Computed values

crystal  system  functional  remark  Bader charge of the reacting O atom at the transition state [e]  Bader charge of the reacting H atom at the transition state [e]  Bader charge of the reacting Mo atom at the transition state [e]  Bader charge of the reacting Cl atom at the transition state [e]
amorphous SiO2 surface with an OH density of 4.1 nm⁻²  reaction O-H* + MoCl5 → O-MoCl4* + HCl at a full inhibitor layer of butanoic acid (bound by nPrCOOH + OH* → C4H7O2* + H2O; 3.4 per nm²), 1.45 nm² cell  r2SCAN+rVV10  an unconfirmed saddle; one patch of a glass that a learned potential made; the slab has a lower form  -1.39  0.52  2.15  -0.48